Calculated properties

1. titanium aluminum carbide 312 MAX phase, +3% [11-20] uniaxial strain, lateral dimensions fixed: PET-MAD-S 1.6 (machine-learned potential) energy relative to the unstrained cell 11.21 meV/atom, uniaxial stress, positive in tension 9.271 GPa
2. Li4YTaO6 [C2], +2.4% uniaxial strain along [100], other dimensions held: SevenNet-0 (machine-learned potential) energy relative to the unstrained cell 2.232 meV/atom, uniaxial stress, positive in tension 2.783 GPa
3. Al7Cu [C2/m], -3.6% (001) biaxial strain: PET-OMat-S (machine-learned potential) energy relative to the unstrained cell 16.63 meV/atom, mean in-plane stress, positive in tension -5.265 GPa
4. BiSb3Se4Te2 [Pm], +1.5% (001) biaxial strain: MACE-MPA-0+D3(BJ) (machine-learned potential) energy relative to the unstrained cell 2.396 meV/atom, mean in-plane stress, positive in tension 0.890 GPa
5. Pt2SSe3 [Cm], -0.8% (100) biaxial strain: DFT (LDA) energy relative to the unstrained cell 1.352 meV/atom, mean in-plane stress, positive in tension -1.430 GPa
6. B3NP2 [P3m1], +0.75% axial strain in the [11-20] direction: GFN1-xTB (tight binding) energy relative to the unstrained cell 0.591 meV/atom, uniaxial stress, positive in tension 2.514 GPa
7. Si7C3 [R3m], -0.75% biaxial strain in the (0001) plane: MEAM (force field) energy relative to the unstrained cell 1.427 meV/atom, mean in-plane stress, positive in tension -2.135 GPa
8. MgTe3 [P-421m], -2% biaxial strain in the (001) plane: DFT-PBEsol energy relative to the unstrained cell 7.898 meV/atom, mean in-plane stress, positive in tension -1.925 GPa
9. MnO7Sb2Zn [C2], -0.8% axial strain in the [010] direction: SevenNet-0 (machine-learned potential) energy relative to the unstrained cell 0.102 meV/atom, uniaxial stress, positive in tension -0.255 GPa
10. GaInO3 [Cm], +3% [001] uniaxial strain, lateral dimensions fixed: MACE-MPA-0 (machine-learned potential) energy relative to the unstrained cell 7.970 meV/atom, uniaxial stress, positive in tension 6.505 GPa
11. Ta3NbN4 [C2], +1.12% shear strain between [010] and [100]: SevenNet-0 (machine-learned potential) energy relative to the unstrained cell 0.585 meV/atom, shear stress 1.508 GPa
12. β-lithium phosphate, +0.75% (100) biaxial strain: PET-MAD-S 1.6 (machine-learned potential) energy relative to the unstrained cell 0.494 meV/atom, mean in-plane stress, positive in tension 1.073 GPa
13. GaN6Sc5 [Amm2], -0.5% (001) biaxial strain: PET-OMAD-S (machine-learned potential) energy relative to the unstrained cell 0.534 meV/atom, mean in-plane stress, positive in tension -1.310 GPa
14. AlB2-type yttrium diboride, +2% biaxial (0001) strain at constant perpendicular cell length: PET-MAD-S 1.6 (machine-learned potential) energy relative to the unstrained cell 10.87 meV/atom, mean in-plane stress, positive in tension 6.916 GPa
15. AlGaIn2O6 [R3], -4.5% (0001) biaxial strain: DFT-r2SCAN energy relative to the unstrained cell 63.84 meV/atom, mean in-plane stress, positive in tension -21.37 GPa
16. PdSn4 [Ccce], -0.75% (100) biaxial strain: PET-OMat-S (machine-learned potential) energy relative to the unstrained cell 0.892 meV/atom, mean in-plane stress, positive in tension -0.716 GPa
17. Br2CsIPb [P4/mmm], +1.6% [110] uniaxial strain, lateral dimensions fixed: DFT-PBEsol energy relative to the unstrained cell 1.051 meV/atom, uniaxial stress, positive in tension 0.509 GPa
18. Zn2SnGeO6 [R3], -2.4% biaxial strain in the (0001) plane: PET-OMat-S (machine-learned potential) energy relative to the unstrained cell 14.53 meV/atom, mean in-plane stress, positive in tension -8.979 GPa
19. AlAsGaN [P3m1], -1% (0001) biaxial strain: SevenNet-l3i5 (machine-learned potential) energy relative to the unstrained cell 1.047 meV/atom, mean in-plane stress, positive in tension -0.999 GPa
20. GeSi3O8 [P-4], +0.8% biaxial strain in the (001) plane: DFT-PBEsol energy relative to the unstrained cell 0.021 meV/atom, mean in-plane stress, positive in tension 0.320 GPa
21. Au4P4PbSn [Amm2], -2.25% (001) biaxial strain: revPBE (remark: doubtful: it includes the strain energy of another functional's geometry) energy relative to the unstrained cell 20.99 meV/atom
22. Hf3N4Ti [Pmm2], -1.5% axial strain in the [001] direction: DFT-PBE energy relative to the unstrained cell 3.746 meV/atom, uniaxial stress, positive in tension -7.031 GPa
23. Ga5AlN6 [P3m1], +2.4% biaxial strain in the (0001) plane: DFT-PBE energy relative to the unstrained cell 15.99 meV/atom, mean in-plane stress, positive in tension 8.770 GPa
24. alpha-beryllium oxide, +1% axial strain in the [11-20] direction: MACE-MPA-0 (machine-learned potential) energy relative to the unstrained cell 0.719 meV/atom, uniaxial stress, positive in tension 3.225 GPa
25. BaO6SrZr2 [Amm2], +2.4% (001) biaxial strain: DFT-PBEsol energy relative to the unstrained cell 14.47 meV/atom, mean in-plane stress, positive in tension 6.714 GPa
26. AlHf [P-6m2], +1% axial strain in the [1-100] direction: PET-OMat-S (machine-learned potential) energy relative to the unstrained cell 0.454 meV/atom, uniaxial stress, positive in tension 0.779 GPa
27. CdSb4Sn2Zn [I-4], -3% [100] uniaxial strain, lateral dimensions fixed: MACE-MPA-0 (machine-learned potential) energy relative to the unstrained cell 4.901 meV/atom, uniaxial stress, positive in tension -1.551 GPa
28. As2GaIn2Sb [Imm2], -1.5% (001) biaxial strain: DFT-PBE energy relative to the unstrained cell 3.149 meV/atom, mean in-plane stress, positive in tension -1.123 GPa
29. MnAu [C2/m], -1% biaxial strain in the (100) plane: DFT-PBEsol (remark: doubtful: a label or description may not fit the structure that was computed) energy relative to the unstrained cell 3.471 meV/atom, mean in-plane stress, positive in tension -3.192 GPa
30. TaNb5N6 [P-62m], +1.6% biaxial strain in the (0001) plane, other dimensions held: CHGNet 0.3.0 (machine-learned potential) energy relative to the unstrained cell 7.809 meV/atom, mean in-plane stress, positive in tension 6.556 GPa
31. Mo4S5Se3 [Pm], -1.6% biaxial strain in the (001) plane: PET-MAD-S 1.6+D3(BJ) (machine-learned potential) energy relative to the unstrained cell 7.794 meV/atom, mean in-plane stress, positive in tension -4.208 GPa
32. Al2AsP [R3m], -1.2% (0001) biaxial strain: DFT-r2SCAN energy relative to the unstrained cell 3.754 meV/atom, mean in-plane stress, positive in tension -2.323 GPa